Calculated properties

α-cristobalite SiO2(101) surface with 4.9 single silanol groups/nm², reaction O-H* + AlMe2Cl → O-AlMe2* + HCl (first ligand exchange), A_cell = 1.63 nm² by r²SCAN+rVV10 → newly formed Al–O bond distance in the final state 1.75 Å
hydroxylated monoclinic HfO2(-111) with 2.3 terminal OH, 2.3 bridging OH and 2.3 H2O per nm², reaction O-H* + AlMe3 → O-AlMe2* + CH4 (first ligand exchange), in-plane supercell area 1.31 nm² by r²SCAN+rVV10 → new Al-O bond length in the product 1.85 Å